Within HSE06+D3(BJ), ordered NbS0.75Se1.25 (P3m1) (uniaxially strained by -2.4% along [1-100]) is found to have a near-Fermi-level density of states (DOS, window half-width ≈ 0.4 eV) of 0.593 states/eV per atom, an elastic strain energy of 5.880 meV per atom and a tension-positive uniaxial stress of -4.005 GPa.
KTiF2Cl2 (P4/mmm) was studied in BLYP, where its near-Fermi-level density of states (DOS, window half-width ≈ 0.4 eV) equals 0.412 states/eV per atom, its electron spin polarization in an energy window around E_F equals 95.36 % and its largest local magnetic moment (spin contribution) equals 0.909 Bohr magnetons.